First-principles data

orthorhombic Nb11Mo (Immm, orthorhombic), in the V11Mo lattice; HSE (remark: doubtful: it relaxed to a cell whose proportions differ from the given one's by over 8%); DOS near EF (about ±0.4 eV) 0.676 states/eV per atom